{"formula": "orthorhombic SnK2O2", "sg": "P212121", "xc": "DFT (r2SCAN)", "frequency of the most intense IR-active phonon [cm⁻¹]": 489, "integrated intensity of the strongest infrared absorption band [km/mol]": 561, "total integrated IR intensity [km/mol]": 2143, "highest polar longitudinal optical phonon frequency [cm⁻¹]": 624}
{"formula": "tetragonal TlKCl4", "sg": "I41/a", "xc": "r2SCAN+rVV10 and r2SCAN", "frequency of the most intense IR-active phonon [cm⁻¹]": 275, "integrated intensity of the strongest infrared absorption band [km/mol]": 263, "total integrated IR intensity [km/mol]": 685, "highest polar longitudinal optical phonon frequency [cm⁻¹]": 300}
{"formula": "rhombohedral CaZrB2O6", "sg": "R-3", "xc": "DFT (r2SCAN)", "frequency of the most intense IR-active phonon [cm⁻¹]": 1215, "integrated intensity of the strongest infrared absorption band [km/mol]": 6409, "total integrated IR intensity [km/mol]": 10778, "highest polar longitudinal optical phonon frequency [cm⁻¹]": 1392}
{"formula": "langasite-type Pb3Mn3TeO14P2", "xc": "r2SCAN+U and HSE06", "frequency of the most intense IR-active phonon [cm⁻¹]": 991, "integrated intensity of the strongest infrared absorption band [km/mol]": 2387, "total integrated IR intensity [km/mol]": 15384, "highest polar longitudinal optical phonon frequency [cm⁻¹]": 1100}
{"formula": "monoclinic IrNd2NaO6", "sg": "P21/c", "xc": "r2SCAN and HSE06", "frequency of the most intense IR-active phonon [cm⁻¹]": 411, "integrated intensity of the strongest infrared absorption band [km/mol]": 1054, "total integrated IR intensity [km/mol]": 8153, "highest polar longitudinal optical phonon frequency [cm⁻¹]": 704}
{"formula": "WOF3", "sg": "P212121", "xc": "r2SCAN+U and HSE06", "frequency of the most intense IR-active phonon [cm⁻¹]": 745, "integrated intensity of the strongest infrared absorption band [km/mol]": 633, "total integrated IR intensity [km/mol]": 2876, "highest polar longitudinal optical phonon frequency [cm⁻¹]": 927}
{"formula": "rhombohedral ErTlTe2", "sg": "R-3m", "xc": "r2SCAN+rVV10 and r2SCAN", "frequency of the most intense IR-active phonon [cm⁻¹]": 106, "integrated intensity of the strongest infrared absorption band [km/mol]": 494, "total integrated IR intensity [km/mol]": 744, "highest polar longitudinal optical phonon frequency [cm⁻¹]": 161}
{"formula": "LiDyO2", "sg": "Pnma", "xc": "DFT (r2SCAN)", "frequency of the most intense IR-active phonon [cm⁻¹]": 251, "integrated intensity of the strongest infrared absorption band [km/mol]": 850, "total integrated IR intensity [km/mol]": 2816, "highest polar longitudinal optical phonon frequency [cm⁻¹]": 708}